crystal; case; theory; remark; doping-induced valence band edge shift (aligned at the host cores) [eV]; remaining spectral weight at the top of the valence band [%]; silicon character of the valence band edge [%]; CBM shift upon doping, with host-core alignment [eV]; spectral weight PKm(k) of the conduction band edge state [%]; fraction of the conduction band edge state on silicon [%]
Zn2SnO4 (P4122) with a 3.12% Si fraction on the Zn sublattice (7.7×10²⁰ cm⁻³); dopants: neutral and periodic, site neighbors: 4 O, lattice: undoped r2SCAN, site symmetry: 2, SOC: off; r2SCAN; "not checked against measurements; another form is close in energy, and other methods may prefer it"; -0.022; 91; 0.0; -0.122; 97; 0.9